Computed values

formula & symmetry & theory & bulk elastic modulus [GPa] \\
\hline
trigonal La$_2$RhPd$_3$In$_2$ & P3m1 & DFT-r2SCAN & 88 \\
Sc3GeSe2 & Immm & DFT-r2SCAN & 84 \\